Calculated properties

HSE06@PBE gives a sheet of Bi2Te3 (+2% biaxial strain in its plane) a calculated smallest direct gap of 1.654 eV. LDA predicts that CsKWF6 (P4/nmm) has a density of 5.275 g/cm³, a mean distance to the nearest neighbour of 2.167 Å, a lattice constant a of 5.988 Å and a lattice constant c of 8.250 Å. r2SCAN gives LiCuSi (P-62m) (remark: doubtful: it includes the strain energy of another functional's geometry) a formation energy of -0.1 eV per atom. PBEsol gives Co3PtSi4 (cobalt platinum silicide) (R3) (+3.6% shear deformation between [0001] and [1-100]) a mean distance to the nearest neighbour of 2.334 Å, a shortest distance from Pt to its first shell of neighbours of 2.400 Å and a longest distance from Pt to its first shell of neighbours of 2.826 Å. PBE+D3 gives Br2ClCsPb (P4/mmm) a bulk modulus of 26 GPa. LDA predicts that antiperovskite CCo3Sn (+2.4% (001) biaxial strain) has a density of states within about 0.2 eV of the Fermi level of 1.009 states/eV per atom, a spin polarisation near the Fermi level of 4.11 % and a largest spin moment on one atom of 0.411 μB. PBE predicts that cubic perovskite barium iridium trioxide has a density of states within about 0.2 eV of the Fermi level of 0.937 states/eV per atom, a shear modulus (Hill average) of 56.95 GPa, a Young's modulus (Hill average) of 152.8 GPa, an elastic constant C11 of 213.9 GPa, an elastic constant C12 of 133.9 GPa and an elastic constant C44 of 72.16 GPa. In experiments on unstrained SnO2 (cassiterite, P42/mnm), the static permittivity is 14 (natural mineral, dielectric-liquid separation method). PBEsol predicts that alpha-PbO2-type tin(IV) oxide (Pbcn) ((010) in-plane biaxial strain of +2%, no out-of-plane cell relaxation) (remark: doubtful) has a static dielectric constant of 14. PBEsol predicts that Ba2ZrTiO6 (barium zirconium titanium oxide) (P4/mmm) (-3% uniaxial strain parallel to [110]) has a volume of 13 Å³ per atom. PBEsol gives Sr3HfTi2O9 (P4/mmm) (+1% biaxial strain in the (100) plane) a volume of 13 Å³ per atom. r2SCAN gives AlAs5In4NSc (P3m1) a volume of 25 Å³ per atom. r2SCAN+D3(BJ) gives Al3As2B3N4 (P3m1) a formation energy of -0.2 eV per atom.